Calculated properties

At the MS-PBEl level, CuMn2InS4 (space group I-42m) shows a largest single-site spin moment (m_max) of 4.312 Bohr magnetons. According to rVV10, LiTlO (space group C2/m) has a minimum optical phonon frequency ω_min at the Γ point (imaginary modes negative) of 36.08 cm^-1. According to HSE06, Mo3Te4 (space group R-3, #148) (+2% uniaxial deformation along [0001], cell otherwise fixed) has a calculated bandgap of 0.00 eV. Experimentally, unstrained Mo3Te4 (hR15, R-3) has a band gap of 0 eV (a metal, no gap). At the TPSS level, Cu3Au-type Pt3Ti (+0.5% axial strain in the [001] direction) shows an average electron speed at the Fermi level of 2.384 10⁵ m/s, an energy relative to the unstrained structure of 0.205 meV/atom and a uniaxial stress σ (positive in tension) of 1.110 GPa.